{"compound": "CrNiTe₃", "space_group": "R3̄", "method": "DFT-r2SCAN", "⟨q_Bader⟩(Ni) [e]": 0.29, "⟨q_Bader⟩(Cr) [e]": 0.95, "⟨q_Bader⟩(Te) [e]": -0.41}
{"compound": "AlCrF₆Rb", "space_group": "Imma", "method": "r²SCAN+U", "⟨q_Bader⟩(Rb) [e]": 0.94, "⟨q_Bader⟩(Al) [e]": 2.64, "⟨q_Bader⟩(Cr) [e]": 1.62, "⟨q_Bader⟩(F) [e]": -0.87}
{"compound": "Ni₆Pt₅V", "space_group": "Immm", "method": "DFT-r2SCAN", "⟨q_Bader⟩(V) [e]": 1.28, "⟨q_Bader⟩(Ni) [e]": 0.25, "⟨q_Bader⟩(Pt) [e]": -0.55}
{"compound": "P₃Pd₄Sr₂", "space_group": "I4̄m2", "method": "DFT-r2SCAN", "⟨q_Bader⟩(Sr) [e]": 1.42, "⟨q_Bader⟩(Pd) [e]": -0.30, "⟨q_Bader⟩(P) [e]": -0.55}
{"compound": "MnSe₃Sn", "space_group": "P2₁/m", "method": "r²SCAN+rVV10", "⟨q_Bader⟩(Mn) [e]": 1.16, "⟨q_Bader⟩(Sn) [e]": 1.20, "⟨q_Bader⟩(Se) [e]": -0.79}
{"compound": "AlBiHf₂Pt₂", "space_group": "I4̄2d", "method": "DFT-r2SCAN", "⟨q_Bader⟩(Hf) [e]": 1.79, "⟨q_Bader⟩(Pt) [e]": -2.57, "⟨q_Bader⟩(Al) [e]": 1.73, "⟨q_Bader⟩(Bi) [e]": -0.16}
{"compound": "Si₄Y₅", "space_group": "Pnma", "method": "DFT-r2SCAN", "⟨q_Bader⟩(Y) [e]": 1.52, "⟨q_Bader⟩(Si) [e]": -1.90}
{"compound": "Ga₂Pd₃Sc", "space_group": "P3̄m1", "method": "DFT-r2SCAN", "⟨q_Bader⟩(Sc) [e]": 1.63, "⟨q_Bader⟩(Pd) [e]": -0.79, "⟨q_Bader⟩(Ga) [e]": 0.37}
{"compound": "BrInS₂Sn", "space_group": "P2₁/m", "method": "r²SCAN+rVV10", "⟨q_Bader⟩(In) [e]": 1.41, "⟨q_Bader⟩(Sn) [e]": 1.08, "⟨q_Bader⟩(S) [e]": -0.96, "⟨q_Bader⟩(Br) [e]": -0.57}
{"compound": "Cl₆IrMg", "space_group": "C2", "method": "r²SCAN+rVV10", "⟨q_Bader⟩(Mg) [e]": 1.73, "⟨q_Bader⟩(Ir) [e]": 1.22, "⟨q_Bader⟩(Cl) [e]": -0.49}
{"compound": "Ca2Ni7InP3", "space_group": "I-4m2", "method": "DFT-r2SCAN", "⟨q_Bader⟩(Ca) [e]": 1.38, "⟨q_Bader⟩(Ni) [e]": -0.11, "⟨q_Bader⟩(In) [e]": 0.48, "⟨q_Bader⟩(P) [e]": -0.81}
{"compound": "H₅NO₇S₂", "space_group": "P2₁/c", "method": "r²SCAN+rVV10", "⟨q_Bader⟩(N) [e]": -1.15, "⟨q_Bader⟩(H) [e]": 0.54, "⟨q_Bader⟩(S) [e]": 3.96, "⟨q_Bader⟩(O) [e]": -1.36}
{"compound": "AuPd₂Sn₂", "space_group": "P3̄m1", "method": "DFT-r2SCAN", "⟨q_Bader⟩(Pd) [e]": -0.47, "⟨q_Bader⟩(Au) [e]": -0.36, "⟨q_Bader⟩(Sn) [e]": 0.65}
{"compound": "Dy₃GaO₆", "space_group": "Cmc2₁", "method": "DFT-r2SCAN", "⟨q_Bader⟩(Dy) [e]": 2.19, "⟨q_Bader⟩(Ga) [e]": 1.85, "⟨q_Bader⟩(O) [e]": -1.40}
{"compound": "B₆Hf₂W", "space_group": "P6/mmm", "method": "DFT-r2SCAN", "⟨q_Bader⟩(Hf) [e]": 1.69, "⟨q_Bader⟩(W) [e]": 1.00, "⟨q_Bader⟩(B) [e]": -0.73}
{"compound": "NbSe₄Tl₃", "space_group": "I4̄3m", "method": "r²SCAN+rVV10", "⟨q_Bader⟩(Tl) [e]": 0.56, "⟨q_Bader⟩(Nb) [e]": 1.67, "⟨q_Bader⟩(Se) [e]": -0.84}
{"compound": "Ba2V3O9", "space_group": "P21", "method": "r²SCAN+U", "⟨q_Bader⟩(Ba) [e]": 1.68, "⟨q_Bader⟩(V) [e]": 2.23, "⟨q_Bader⟩(O) [e]": -1.12}
{"compound": "Bi₃O₇Ta", "space_group": "P1̄", "method": "DFT-r2SCAN", "⟨q_Bader⟩(Bi) [e]": 1.96, "⟨q_Bader⟩(Ta) [e]": 3.04, "⟨q_Bader⟩(O) [e]": -1.28}
{"compound": "Ti5Pt2C3", "space_group": "R-3m", "method": "DFT-r2SCAN", "⟨q_Bader⟩(Ti) [e]": 1.65, "⟨q_Bader⟩(Pt) [e]": -1.22, "⟨q_Bader⟩(C) [e]": -1.93}
{"compound": "C10H10O6", "space_group": "P-1", "method": "r²SCAN+rVV10", "⟨q_Bader⟩(C) [e]": 0.53, "⟨q_Bader⟩(H) [e]": 0.20, "⟨q_Bader⟩(O) [e]": -1.22}
{"compound": "Ga₃Nb₄V", "space_group": "I4/mcm", "method": "DFT-r2SCAN", "⟨q_Bader⟩(Nb) [e]": 0.63, "⟨q_Bader⟩(V) [e]": 0.62, "⟨q_Bader⟩(Ga) [e]": -1.04}
{"compound": "CuPd₉V₂", "space_group": "P4/mmm", "method": "DFT-r2SCAN", "⟨q_Bader⟩(V) [e]": 1.30, "⟨q_Bader⟩(Pd) [e]": -0.32, "⟨q_Bader⟩(Cu) [e]": 0.26}
{"compound": "KO₆TaW", "space_group": "Ima2", "method": "DFT-r2SCAN", "⟨q_Bader⟩(K) [e]": 0.91, "⟨q_Bader⟩(Ta) [e]": 3.07, "⟨q_Bader⟩(W) [e]": 3.15, "⟨q_Bader⟩(O) [e]": -1.19}
{"compound": "Ca₂Ge₃Ni₄Sn", "space_group": "P4̄m2", "method": "DFT-r2SCAN", "⟨q_Bader⟩(Ca) [e]": 1.40, "⟨q_Bader⟩(Ni) [e]": -0.45, "⟨q_Bader⟩(Sn) [e]": 0.12, "⟨q_Bader⟩(Ge) [e]": -0.38}